First-principles data

optPBE-vdW predicts that tetragonal Co3Ga2 (P4/mmm, no. 123) has a theoretical E_gap of 0.0 eV.
PBEsol gives Y4Sb3S (Pmm2) (+1.5% biaxial strain in the (100) plane, other dimensions held) a theoretical E_gap of 0.0 eV.